tetragonal YCuAs2 in I4/mmm was studied in r²SCAN, where its net magnetization equals 0.00 μB/atom.